Computed values

TbCl₂F [C2/c], for T = 600 K; DFT-r2SCAN; lattice thermal conductivity 1.3 W/m·K; isotopically pure κph 1.3 W/m·K; κph with boundary scattering for 100 nm grains 1.2 W/m·K; lattice thermal diffusivity αL 0.66 mm²/s; isochoric heat capacity per unit volume 1.96 MJ/(m³ K); anharmonic phonon line width in % of frequency (heat-capacity-weighted average) 6.5